Simulation summary

r²SCAN+rVV10 predicts that the reaction Ru(tmm)(CO)3 → Ru(tmm)(CO)2* + CO* (Ru(tmm)(CO)3 = tricarbonyl(trimethylenemethane)ruthenium) at a full inhibitor layer of pentanenitrile (bound by BuCN → C5H8N* + ½ H2; 2.5 per nm²), less one molecule per cell, on clean Ru(0001) (cell footprint 1.57 nm²) (remark: an unconfirmed saddle; the inhibitors move aside, over an unknown barrier) has a shorter reacting Ru-C distance at the transition state of 1.88 angstrom, a longer of the two reacting Ru-C distances at the TS of 2.86 angstrom and a r‡(Ru–Ru) of the reacting pair of 2.77 angstrom. r²SCAN+rVV10 gives the reaction Ru(tmm)(CO)3 → Ru(tmm)(CO)2* + CO* (Ru(tmm)(CO)3 = tricarbonyl(trimethylenemethane)ruthenium) at a full inhibitor layer of butanal (bound by butanal → C4H7O* + ½ H2; 4.0 per nm²) on clean W(110) (cell footprint 1.48 nm²) (remark: the inhibitors move aside, over an unknown barrier) a r‡(Ru–C) for the reacting atoms of 2.43 angstrom and a r‡(C–W) for the reacting atoms of 2.18 angstrom.